DFT results

The (041) surface of Zr2Zn2In [Cmmm] was studied in r2SCAN, where its surface energy per unit area equals 1.55 J/m2. The (010) surface of Y2Zr3Ge4 [Pnma] was studied in LDA, where its surface energy per unit area equals 1.56 J/m2. HfZn2Al (113) [P4/mmm] was studied in PBEsol, where its surface energy per unit area equals 2.02 J/m2. Within r2SCAN, the (015) surface of Ca3Pd4As4 [Immm] is found to have a surface energy per unit area of 0.83 J/m2. Within r2SCAN, Ti5TaC3 (10-11) [P-3m1] is found to have a surface energy per unit area of 2.77 J/m2. Within r2SCAN, Cs2Bi4Se7 (001) [P2_1/m] is found to have a surface energy per unit area of 0.22 J/m2. Lu2Pt (011) [Pnma] was studied in r2SCAN, where its surface energy per unit area equals 1.34 J/m2. Within r2SCAN+rVV10, K2SeO3 (01-11) [P-3] is found to have a surface energy per unit area of 0.40 J/m2. PbB4O7 (100) [Pmn2_1] was studied in r2SCAN, where its surface energy per unit area equals 0.90 J/m2. The (110) surface of Mg4ZnAl3Cr4S16 [P2/m] was studied in r2SCAN, where its surface energy per unit area equals 0.49 J/m2. Within r2SCAN+rVV10, CsAlSe2 (110) [C2/c] is found to have a surface energy per unit area of 0.42 J/m2. SrCaSn (001) [Pnma] was studied in r2SCAN, where its surface energy per unit area equals 0.67 J/m2. HfNi2Si3 (112) [I4/mmm] (non-spin-polarized) was studied in r2SCAN, where its surface energy per unit area equals 2.01 J/m2. Ti2MnOs (111) [Fm-3m] was studied in r2SCAN, where its surface energy per unit area equals 2.32 J/m2. Within r2SCAN+rVV10, Hg8Zn3TiTe12 (110) [P1] is found to have a surface energy per unit area of 0.34 J/m2. Within r2SCAN, orthorhombic LaRhO3 (100) is found to have a surface energy per unit area of 1.51 J/m2. Within r2SCAN, Ba2MgAsP (011) [Cmc2_1] is found to have a surface energy per unit area of 0.60 J/m2. CuC6O4N6H4 (011) [P2_1/c] was studied in r2SCAN+rVV10, where its surface energy per unit area equals 0.21 J/m2. Within r2SCAN+rVV10, ScZn2Ge (001) [P4/mmm] is found to have a surface energy per unit area of 1.22 J/m2. The (011) surface of MnPd3Ge2 [Pnma] was studied in r2SCAN, where its surface energy per unit area equals 1.25 J/m2. Ti3S (112) [Cmcm] was studied in r2SCAN, where its surface energy per unit area equals 1.95 J/m2. Within r2SCAN, IrCdIn (001) [Pmmm] is found to have a surface energy per unit area of 1.10 J/m2. The (30-31) surface of BaAg5 [P6/mmm] was studied in r2SCAN, where its surface energy per unit area equals 0.73 J/m2. The (100) surface of NdLuO3 [Pnma] was studied in r2SCAN, where its surface energy per unit area equals 1.28 J/m2. ZnSnBiAs (11-20) [R3m] was studied in r2SCAN+rVV10, where its surface energy per unit area equals 0.51 J/m2. Within r2SCAN, alpha-Y2Si2O7 (001) is found to have a surface energy per unit area of 0.93 J/m2. Ba2CdSb2 (021) [Cmc2_1] was studied in r2SCAN+rVV10, where its surface energy per unit area equals 0.63 J/m2. luzonite-type In0.25Ga0.75N (331) was studied in r2SCAN (remark: may be polar), where its surface energy per unit area equals 2.15 J/m2. Within r2SCAN, the (11-20) surface of Lu8Y7CrO24 [P-3m1] is found to have a surface energy per unit area of 1.28 J/m2. Zr3Zn3O (311) [Fd-3m] was studied in PBEsol, where its surface energy per unit area equals 1.78 J/m2. Within r2SCAN+rVV10, Lu2Zr2O7 (132) [C2/m] is found to have a surface energy per unit area of 1.35 J/m2. Within r2SCAN, SrIr4Ge6 (110) [I-42m] is found to have a surface energy per unit area of 1.26 J/m2.